First-principles data

Task: estimate the r²SCAN result for ZnTeF6 (space group R-3, #148).
Answer: electric field gradient Vzz at F 12.1 ×10²¹ V/m² and EFG asymmetry parameter η at the F site 0.22

Task: estimate the HSE06 result for CsIn2PuBr6 (space group P1, #1).
Answer: computed direct band gap 2.75 eV